Simulation summary

r2SCAN gives a Zn atom (bonded to 5 O; to 6 O without the defect; 2.72 Å from the defect) at an O vacancy with one H 2.6 Å away (charge -1; as H on metal; the missing O was bonded to 2 In and 2 Zn; the metals nearest to the vacant site are In at 1.6 Å, In at 1.9 Å, Zn at 2.6 Å, Zn at 2.7 Å and Zn at 2.9 Å) in amorphous In-Ga-Zn-O (In:Ga:Zn = 5:1:6) (remark: not checked against measurements; a learned potential made the glass; it may ionize in a larger cell; metals trap two of the electrons, and in HSE06 such forms are almost never as stable as charge +1; without the cell's charged background, about 0.2 eV higher per unit of positive charge; with the core hole its sign may differ) an initial-state Zn 1s binding-energy shift (relative to its element's mean in the defect-free film) of -0.03 eV and an initial-state Zn 1s binding-energy shift (relative to the same atom without the defect) of 0.21 eV.